{"compound": "MgHg4S2Se3", "space_group": "Imm2, #44", "method": "SevenNet-0 (machine-learned potential)", "mean atomic volume [Å^3/atom]": 29}